First-principles data

AlB4N3P2 (Fmm2, orthorhombic) by DFT-LDA -> harmonic average of the effective mass of holes over crystal directions 0.722 m_e
Rb2PdS2 (Cmc21, orthorhombic) by OFR2 (remark: doubtful) -> harmonic average of the effective mass of holes over crystal directions 1.549 m_e